Computed values

r²SCAN gives W<sub>2</sub>OsN (space group P6<sub>3</sub>/mmc, hexagonal) a volume per atom of 12.6 Å³/atom.

r2SCAN+rVV10 gives CsAsS<sub>3</sub> (space group P2<sub>1</sub>, monoclinic) a mass density of 3.40 g cm⁻³, an energy relative to the most stable decomposition products of -10 meV per atom and an energy of cohesion of 3.27 eV atom⁻¹.

r²SCAN predicts that CoTe (cobalt monotelluride) (space group P-3m1, trigonal) has a volume per atom of 24.8 Å³/atom.

r2SCAN+D4 predicts that CdGe<sub>2</sub>I<sub>2</sub>Br<sub>4</sub> (space group P-3m1, trigonal) has a volume per atom of 31.7 Å³/atom.

HSE06+D3 predicts that GeAsS3Cl (space group C2/m) has a volume per atom of 26.2 Å³/atom.

r²SCAN gives Mg<sub>3</sub>NiTi<sub>4</sub>N<sub>8</sub> (space group P-4m2, tetragonal) an E<sub>f</sub> of -1.38 eV atom⁻¹.

r2SCAN, against HSE06's band edges gives interstitial H in NiAs-type MgTe (space group P63/mmc) a donor energy level below the bottom of the conduction band of 0.26 eV, an acceptor level above the VBM of 1.42 eV, a trap depth of the deepest defect level, relative to the nearest band edge of 0.26 eV and a formation energy of H_i⁺ at the VBM of 1.15 eV.

r²SCAN predicts that a (20-23)-oriented surface of TiW<sub>4</sub>C<sub>5</sub> (space group P6<sub>3</sub>/mmc, hexagonal) has a surface energy of 3.62 J m⁻².

the study of adsorption in HSE06+D4 (starting from r2SCAN's structures) gives a (100)-oriented surface of YZr<sub>3</sub>N<sub>4</sub> (space group Pm-3m, cubic) an E<sub>ads</sub>(H) from HSE06+D4 of -0.60 eV, an adsorption energy E<sub>ads</sub> of OH calculated using HSE06 with the D4 dispersion correction of -1.84 eV and an E<sub>ads</sub>(H) − E<sub>ads</sub>(OH) (HSE06+D4) of 1.24 eV.

r2SCAN+U gives NiHfTi12O28 (space group C2/m) an E<sub>f</sub> of -3.12 eV atom⁻¹.

r2SCAN, quasi-harmonic to first order gives TiNb<sub>7</sub>N<sub>12</sub> (space group Pm, monoclinic) a r²SCAN orientation-averaged coefficient of linear thermal expansion at room temperature of 6.7 ppm/K, a mean linear CTE (300–1000 K, r2SCAN) of 8.1 ppm/K, a Grüneisen γ (300 K, r²SCAN) of 2.06 and an α<sub>V</sub> B<sub>T</sub> (300 K, r²SCAN) of 6.18 MPa/K.

r²SCAN predicts that Li<sub>6</sub>Zn<sub>9</sub>N<sub>8</sub> (space group Imm2, orthorhombic) has a net spin moment of 0.00 μ_B/atom.

HSE gives CuNbSe2 (space group Pbca) a calculated smallest valence-to-conduction band separation at the same k-point of 0.59 eV and a calculated band gap in the presence of spin-orbit coupling of 0.28 eV.

r²SCAN predicts that CuMo<sub>3</sub>S<sub>4</sub> (space group P-1, triclinic) has a shear modulus of 41 GPa and a Young's modulus (Y) of 106 GPa.

r²SCAN predicts that Gd2CrSiO8 (space group I-4) has a maximum local magnetic moment of 6.89 μ_B, a magnetic polarization J of 0.00 T and a ferromagnetic stabilization energy relative to the lowest competing magnetic order of -1.2 meV per magnetic atom.

band alignment in G0W0 (on r2SCAN's bands) gives a (10-10)-oriented surface of NaTlF<sub>4</sub> (space group P6<sub>3</sub>mc, hexagonal) a G0W0 ionization potential of 11.12 eV and an electron affinity χ of the lowest-energy surface from G_0W_0 of 5.45 eV.

r²SCAN predicts that ScTi2VO6 (space group R-3) has an E<sub>f</sub> of -3.23 eV atom⁻¹.

r²SCAN gives ThCoAsN (space group P4/nmm, tetragonal) a volume per atom of 17.1 Å³/atom.

r²SCAN gives CrB<sub>2</sub> (chromium diboride) (space group P6<sub>3</sub>/mmc, hexagonal) (remark: with most of the surface rearranged) a Wulff-averaged surface energy of 2.66 J m⁻², a flatness of the equilibrium crystal shape of 1, an elongation of the Wulff shape of 1.2, an equilibrium crystal shape (ECS) sphericity Ψ of 0.94 and an energy of formation of a 5 nm nanocrystal of -0.176 eV atom⁻¹.

r²SCAN predicts that Nb<sub>3</sub>Ni<sub>6</sub>Al<sub>2</sub> (space group Im-3m, cubic) has a volume per atom of 13.0 Å³/atom.

r²SCAN predicts that ScGe (scandium monogermanide) (space group Cmcm, orthorhombic) has a shear modulus of 31 GPa and a Young's modulus (Y) of 83 GPa.

HSE gives Ca(BF<sub>4</sub>)<sub>2</sub> (calcium tetrafluoroborate) (space group I4<sub>1</sub>/acd, tetragonal) a calculated bandgap energy of 10.76 eV.

r2SCAN+U gives CoMnAl<sub>2</sub>O<sub>6</sub> (space group R3, rhombohedral) an E<sub>f</sub> of -2.47 eV atom⁻¹.

r²SCAN predicts that interstitial He in Ti3N4 (space group C2/m) has a difference in total cell magnetic moment (with minus without one interstitial He atom) of 0.00 μ_B.

r2SCAN+rVV10 predicts that Pr<sub>3</sub>RhTe<sub>4</sub> (space group Cc, monoclinic) has a mass density of 7.52 g cm⁻³ and an energy relative to the most stable decomposition products of -43 meV per atom.

r²SCAN predicts that La<sub>2</sub>RuSi<sub>3</sub> (space group P6/mmm, hexagonal) has a net spin moment of 0.00 μ_B/atom.

r2SCAN+rVV10 predicts that KBi<sub>2</sub> (space group C2/m, monoclinic) has a net spin moment of 0.00 μ_B/atom.

r²SCAN predicts that a (20-21)-oriented surface of Ta<sub>2</sub>GeC (space group P6<sub>3</sub>/mmc, hexagonal) has a surface energy of 2.15 J m⁻².

r²SCAN gives Ca<sub>2</sub>As<sub>2</sub>O<sub>7</sub> (dicalcium diarsenate) (space group P-1, triclinic) a hole polaron level depth (ε<sub>pol</sub> − E<sub>VBM</sub>) of 2.48 eV, a self-trapping energy E<sub>ST</sub> of a hole of 1.04 eV and a STH level depth on oxygen of 2.48 eV.

r²SCAN gives Pd<sub>6</sub>Ga<sub>2</sub>Al<sub>5</sub> (space group R-3m, rhombohedral) a mass density of 7.82 g cm⁻³, an energy of cohesion of 4.49 eV atom⁻¹ and an electronic density of states at the Fermi level N(E<sub>F</sub>) of 0.238 per eV per atom.

DD-r2SCANH with spin-orbit coupling predicts that Ba<sub>4</sub>Al<sub>6</sub>O<sub>12</sub>(O<sub>2</sub>) (space group I-42m, tetragonal) has a calculated bandgap energy of 5.91 eV.

r²SCAN predicts that Tl<sub>4</sub>Pa<sub>5</sub>O<sub>15</sub> (space group P4/mmm, tetragonal) has a bulk modulus B<sub>0</sub> of 141 GPa.